DFT results

[r2SCAN] K2HgSeTe(010) slab (P2_1/m), 9.1 Å thick film: surface energy γ = 0.27 J/m²
[LDA] Mo4Cr5(110) slab (I4/mmm), 6.3 Å thick film (remark: doubtful: it includes the strain energy of another functional's geometry): surface energy γ = 3.31 J/m²
[PBEsol] Ca2ZrO4 (Pbam), (010) surface, 14.7 Å film: surface energy γ = 1.16 J/m²
[vdW-DF-C09] TiMn2Ga5(100) slab (I4/mmm), 5.7 Å thick film (remark: doubtful: it includes the strain energy of another functional's geometry): surface energy γ = 1.81 J/m²
[BEEF-vdW] ZnTe(010) slab (Pmmn), 13.2 Å thick film (remark: doubtful: it includes the strain energy of another functional's geometry): surface energy γ = 0.13 J/m² [lab value: ZnTe (F-43m): surface energy 0.56 J/m² ((110) face, fracture energy, fracture experiments)]
[HSEsol] Y3CuGa2Al3(10-10) slab (P-62m), 12.0 Å thick film (remark: doubtful: it includes the strain energy of another functional's geometry): surface energy γ = 1.49 J/m²
[vdW-DF2] Ir7Rh2(11-20) slab (P-31m), 9.4 Å thick film (remark: doubtful: it includes the strain energy of another functional's geometry): surface energy γ = 2.07 J/m²
[HSE06] Sc3In2Te6 (C2/m), (110) surface, 5.9 Å film (remark: doubtful: it includes the strain energy of another functional's geometry): surface energy γ = 0.39 J/m²